r2SCAN gives an unsupported 1.73-nm-thick nanosheet with (010) faces, made of orthorhombic zirconium disilicide (Cmcm, no. 63) (11 atomic layers, both faces Si-terminated and cut 2.14 Å above the next Zr layer, 300 K, current along [001]) (remark: not checked against measurements) a G_ball/W of 12.1 G₀/nm, a Sharvin conductance per unit area of 0.539 ×10¹⁵ S/m², a ratio of ballistic conductance per cross-sectional area to that of the bulk of 1.44 and an electrical conductivity normalized to the bulk value for the same constant relaxation time of 1.20.

r2SCAN gives an unsupported 1.28-nm-thick nanosheet with (0001) faces, made of hexagonal tungsten monocarbide (P-6m2, no. 187) (9 atomic layers, both faces W-terminated, with 6.8 Cl atoms/nm² adsorbed in an ordered layer on the top face, 300 K, current along [11-20]) (remark: not checked against measurements; the adsorbed atoms are so close that they probably repel and overlap) a Sharvin conductance per width GSh/W at a Fermi-level offset of -0.2 eV of 5.36 G₀/nm, a Sharvin conductance per width GSh/W at a Fermi-level offset of -0.1 eV of 5.28 G₀/nm, a Sharvin conductance per width GSh/W at a Fermi-level offset of +0.1 eV of 5.39 G₀/nm and a Sharvin conductance per width GSh/W at a Fermi-level offset of +0.2 eV of 5.62 G₀/nm.

RPBE on rescaled PBEsol geometries predicts that an unsupported 3-nm-thick nanosheet with (111) faces, made of cubic cobalt metal (Fm-3m, no. 225) (15 atomic layers, 300 K, current along [10-1]) (remark: not checked against measurements) has a Sharvin conductance per width GSh/W at a Fermi-level offset of -0.2 eV of 46.9 G₀/nm, a Sharvin conductance per width GSh/W at a Fermi-level offset of -0.1 eV of 47.4 G₀/nm, a Sharvin conductance per width GSh/W at a Fermi-level offset of +0.1 eV of 51.4 G₀/nm and a Sharvin conductance per width GSh/W at a Fermi-level offset of +0.2 eV of 54.9 G₀/nm.

PBEsol + non-self-consistent spin-orbit coupling on rescaled r²SCAN geometries predicts that an unsupported 2.95-nm-thick nanosheet with (001) faces, made of tetragonal niobium monoarsenide (I4₁md, no. 109) (20 atomic layers, unlike faces with the top one Nb-terminated, with 8.3 H atoms/nm² adsorbed in an ordered layer on the top face, 300 K, current along the more conductive in-plane <100> axis) (remark: not checked against measurements; functionals differ widely on its moments) has a Sharvin conductance per width GSh/W at a Fermi-level offset of -0.2 eV of 13.5 G₀/nm, a Sharvin conductance per width GSh/W at a Fermi-level offset of -0.1 eV of 12.5 G₀/nm, a Sharvin conductance per width GSh/W at a Fermi-level offset of +0.1 eV of 5.85 G₀/nm and a Sharvin conductance per width GSh/W at a Fermi-level offset of +0.2 eV of 4.83 G₀/nm.